Mg3 S2 Te2 Zn1 (Pmm2)
functional: r2SCAN meta-GGA
mass per unit volume: 3.556 g/cm3
average nearest-neighbor distance: 2.554 Å
unit cell dimension a: 4.229 Å
unit-cell edge length b: 4.280 Å
length of lattice vector c: 11.80 Å
⟨dNN⟩ (Mg site, 4-fold coordination): 2.618 Å

As1 Bi3 Ga4 (R3m)
functional: r2SCAN meta-GGA
mass per unit volume: 6.865 g/cm3
average nearest-neighbor distance: 2.635 Å
unit cell dimension a: 4.376 Å
length of lattice vector c: 42.92 Å
⟨dNN⟩ (Bi site, 4-fold coordination): 2.717 Å

Cd1 In3 Sr2 (Cm)
functional: r2SCAN meta-GGA
mass per unit volume: 5.927 g/cm3
average nearest-neighbor distance: 3.105 Å
unit cell dimension a: 11.86 Å
unit-cell edge length b: 5.044 Å
length of lattice vector c: 8.139 Å
angle between the a and c axes of the conventional cell: 133.3 °

TaTiC (Cm)
functional: r2SCAN meta-GGA
mass per unit volume: 9.935 g/cm3
average nearest-neighbor distance: 2.133 Å
unit cell dimension a: 5.317 Å
unit-cell edge length b: 9.262 Å
length of lattice vector c: 4.904 Å
angle between the a and c axes of the conventional cell: 90.19 °

N2 Zr3 (R3̄m)
functional: r2SCAN meta-GGA
mass per unit volume: 6.883 g/cm3
average nearest-neighbor distance: 2.297 Å
unit cell dimension a: 3.265 Å
length of lattice vector c: 23.65 Å
mean first-shell distance at the Zr site: 2.298 Å

Al1 As3 Ga3 P1 (R3m)
functional: r2SCAN meta-GGA
mass per unit volume: 4.608 g/cm3
average nearest-neighbor distance: 2.419 Å
unit cell dimension a: 3.972 Å
length of lattice vector c: 38.91 Å
⟨dNN⟩ (P site, 4-fold coordination): 2.402 Å

Ga1 Si3 Y4 (Cm)
functional: r2SCAN meta-GGA
mass per unit volume: 4.752 g/cm3
average nearest-neighbor distance: 2.742 Å
unit cell dimension a: 8.603 Å
unit-cell edge length b: 7.781 Å
length of lattice vector c: 5.738 Å
angle between the a and c axes of the conventional cell: 112.0 °

Ba1 Mg1 (Fd3̄m)
functional: r2SCAN meta-GGA
mass per unit volume: 3.676 g/cm3
average nearest-neighbor distance: 3.620 Å
unit cell dimension a: 8.360 Å
⟨dNN⟩ (Mg site, 8-fold coordination): 3.620 Å

Zr3PdPt2Zn3In3 (Imm2)
functional: r2SCAN meta-GGA
mass per unit volume: 10.16 g/cm3
average nearest-neighbor distance: 2.821 Å
unit cell dimension a: 4.649 Å
unit-cell edge length b: 13.96 Å
length of lattice vector c: 6.606 Å
average distance between Pt and its 8 nearest neighbours: 2.849 Å

Ca1 Mg6 Sb6 Sr2 (P3̄1m)
functional: r2SCAN meta-GGA
mass per unit volume: 4.054 g/cm3
average nearest-neighbor distance: 2.955 Å
unit cell dimension a: 8.148 Å
length of lattice vector c: 7.778 Å
average distance between Ca and its 6 nearest neighbours: 3.338 Å
average distance between Sr and its 6 nearest neighbours: 3.373 Å

CsKAl2Pb2 (P4mm)
functional: DFT (PBEsol)
mass per unit volume: 5.264 g/cm3
average nearest-neighbor distance: 3.130 Å
unit cell dimension a: 4.673 Å
length of lattice vector c: 9.251 Å
⟨dNN⟩ (Al site, 4-fold coordination): 2.916 Å

Cd3 Hg1 Se1 Te5 Zn2 (Cm)
functional: HSE06 hybrid DFT
mass per unit volume: 5.983 g/cm3
average nearest-neighbor distance: 2.682 Å
unit cell dimension a: 19.58 Å
unit-cell edge length b: 4.493 Å
length of lattice vector c: 8.988 Å
angle between the a and c axes of the conventional cell: 103.4 °

O1 Pb1 (P6₃/mmc)
functional: DFT (PBEsol)
mass per unit volume: 10.62 g/cm3
average nearest-neighbor distance: 2.601 Å
unit cell dimension a: 3.540 Å
length of lattice vector c: 6.433 Å
⟨dNN⟩ (O site, 6-fold coordination): 2.601 Å
experiment: O1 Pb1 (phase not stated): density = 9.53 g/cm³

Al1 Ti1 (Fd3̄m)
functional: r2SCAN meta-GGA
mass per unit volume: 3.799 g/cm3
average nearest-neighbor distance: 2.770 Å
unit cell dimension a: 6.397 Å
⟨dNN⟩ (Ti site, 8-fold coordination): 2.770 Å
experiment: Al1 Ti1 (P4/mmm): density = 3.9 g/cm³

Al1 Ga4 Sb6 Sc1 (P3m1)
functional: r2SCAN meta-GGA
mass per unit volume: 4.977 g/cm3
average nearest-neighbor distance: 2.675 Å
unit cell dimension a: 4.366 Å
length of lattice vector c: 21.85 Å
⟨dNN⟩ (Sc site, 4-fold coordination): 2.829 Å

ordered AlSb₀.₆As₀.₄ (Cm)
functional: r2SCAN meta-GGA
mass per unit volume: 4.047 g/cm3
average nearest-neighbor distance: 2.548 Å
unit cell dimension a: 13.99 Å
unit-cell edge length b: 4.228 Å
length of lattice vector c: 10.36 Å
angle between the a and c axes of the conventional cell: 119.5 °